## BiIn₂Ni₂ [P3m1, #156], (112̄0)-oriented surface, 4.4 Å thick
HSE06 hybrid DFT results
work function: 4.20 eV

## Ti3AlC [R-3m], Tl substituting for Al, 1 in 7
r2SCAN meta-GGA results
substitution energy: 0.59 eV

## monoclinic disilver carbonate, Se on the C site (Se_C), 1 out of 6
BLYP results
remark: doubtful: it includes the strain energy of another functional's geometry
substitution energy: 2.18 eV

## TiAg2Al, (110) film, about 8 Å thick, with Ta for the outermost Ti
HSE06 hybrid DFT results
work function: 4.47 eV

## NaGeSbO5 [C2/c], N substituting for O (site 2 of 3), 1 in 20
r2SCAN meta-GGA results
net spin moment of the cell: 1 μB
largest spin moment on one atom: 0.682 μB

## BaSrAu4 [Immm], (100) surface, 4.7 Å film
DFT (PBEsol) results
remark: doubtful
density of states within about 0.2 eV of the Fermi level: 0.417 states/eV per atom

## IrRhSi₂Zn₄ [P6̄m2, #187]
HSE06 hybrid DFT results
density of states within about 0.2 eV of the Fermi level: 0.151 states/eV per atom

## CdS₃SeZn₃ [P1, #1]
DFT (PBEsol) results
lattice constant a: 3.913 Å
lattice constant b: 6.782 Å
lattice constant c: 7.509 Å
density: 4.704 g/cm³
mean distance to the nearest neighbour: 2.361 Å
mean distance from Zn to its 4 nearest neighbours: 2.371 Å

## A15 AlMo₃ [Pm3̄n, #223]
r2SCAN+rVV10 results
density of states within about 0.4 eV of the Fermi level: 0.421 states/eV per atom

## Nb₂O₈TiV [Imm2, #44], N on the O site (N_O) (site 1 of 4), 1 out of 24
HSE06 hybrid DFT results
density of states within about 0.4 eV of the Fermi level: 0.165 states/eV per atom
spin polarisation near the Fermi level: 77.15 %
net spin moment of the cell: 8 μB
largest spin moment on one atom: 1.854 μB

## AgNCO [P21/m], Mn substituting for Ag, 1 in 8
vdW-DF-cx results
theoretical widest gap near the Fermi level: 1.062 eV
theoretical gap between filled and empty levels: 0.787 eV

## Ge₇La₈Si [Cm, #8]
PET-MAD-S 1.6 (machine-learned potential) results
transverse speed of sound in a polycrystal: 1.877 km/s
elastic Debye temperature: 209.8 K

## Co₂GaSc₃ [P4/mmm, #123], neutral Sc vacancy (V_Sc) (13-fold site), 24-atom host supercell, chemical potentials taken from the elemental phases
rev-vdW-DF2 results
remark: doubtful: it includes the strain energy of another functional's geometry
formation energy: 2.46 eV

## Ge₄SeTe₃Zn₄ [P3m1, #156]
DFT (PBEsol) results
density of states within about 0.4 eV of the Fermi level: 0.374 states/eV per atom
highest zone-centre vibration of the computed cell: 164.5 cm⁻¹

## HfPd₂Zr [Cmmm, #65]
HSE06 hybrid DFT results
theoretical band gap: 0.00 eV

## Al₄Ga₃InP₈ [R3m, #160]
HSE06 hybrid DFT results
theoretical widest gap near the Fermi level: 1.875 eV
theoretical gap between filled and empty levels: 1.875 eV

## AsAuCa [P6₃mc, #186], (112̄0)-oriented surface, 4.4 Å thick
HISS results
remark: doubtful: it includes the strain energy of another functional's geometry
surface energy: 0.87 J/m2

## Al₄GeO₁₀Ti [Amm2, #38], Si on the Al site (Si_Al) (site 2 of 2), doped with 8.33% silicon
DD-RSH-CAM results
theoretical gap between filled and empty levels: 3.751 eV
net spin moment of the cell: 1 μB
largest spin moment on one atom: 0.734 μB

## Al₇As₂Sb₅ [R3m, #160], Hg on the Al site (Hg_Al) (site 3 of 7), 1 out of 21
DFT (PBEsol) results
remark: doubtful: it relaxed to a cell whose proportions differ from the given one's by over 8%
theoretical widest gap near the Fermi level: 0.400 eV
theoretical gap between filled and empty levels: 0.000 eV

## C₃CsN₃NiS₃ [P2₁/c, #14]
PBEsol+U results
largest spin moment on one atom: 1.628 μB

## Ti3Nb2W2N7 [P3m1], Hf substituting for W (site 2 of 2), 25% Hf
r2SCAN meta-GGA results
lattice constant a: 2.908 Å
lattice constant c: 19.64 Å
mean distance from the doped site to its 6 nearest neighbours: 2.248 Å
change in volume per atom: 1.191 %

## Mg₅Pt₃ [I4/mcm, #140], (101)-oriented surface, 7.0 Å thick
DFT (PBEsol) results
remark: doubtful
density of states within about 0.2 eV of the Fermi level: 0.375 states/eV per atom

## Ga2S2Te [I41md], Pd substituting for Ga, 1 in 12
HSE06 hybrid DFT results
remark: doubtful: it includes the strain energy of another functional's geometry
substitution energy: 2.77 eV

## Ga₂STe, 2D sheet
HSE06 hybrid DFT results
ionization energy: 6.02 eV

## Bi₃SSbTe₅ [Cm, #8], neutral Bi-on-Te antisite defect (Bi_Te) (site 2 of 5), 30-atom host supercell, chemical potentials taken from the elemental phases
r2SCAN+D3(BJ) results
remark: doubtful
formation energy: 1.50 eV

## GeS2 [I-42d], I substituting for S, 1 in 20
HSE06 hybrid DFT results
lattice constant c: 9.021 Å
mean distance from the doped site to its 2 nearest neighbours: 2.790 Å
change in volume per atom: 4.892 %

## MnCoFe6Pt2Ni6 [Cm]
r2SCAN meta-GGA results
formation energy: -0.08 eV/atom

## ClO₃ScSr₂ [P4/nmm, #129], (100)-oriented surface, 8.1 Å thick
vdW-DF2 results
theoretical band gap: 3.43 eV

## O₄RuTa [I4₁md, #109], (100)-oriented surface, 10.2 Å thick
r2SCAN meta-GGA results
mean distance to the nearest neighbour: 1.929 Å
distance between the film's outermost nuclei: 9.421 Å
shortest distance between two atoms: 1.842 Å

## Co₂GePSr [I4mm, #107], neutral Co self-interstitial (Coᵢ), 25-atom simulation cell
DFT (PBEsol) results
density of states within about 0.4 eV of the Fermi level: 0.637 states/eV per atom

## AgAu₁₂Zn₃ [P4/mmm, #123], neutral Ag self-interstitial (Agᵢ), 32-atom host supercell, chemical potentials taken from the elemental phases
HSE06 hybrid DFT results
remark: doubtful: it includes the strain energy of another functional's geometry
formation energy: 2.91 eV

## As₃Ir₄S₄Sb [R3, #146]
r2SCAN meta-GGA results
hole mass (harmonic mean over directions): 0.555 m_e
energy of mixing from IrSbS and IrAsS in the P213 structure: 26.58 meV/atom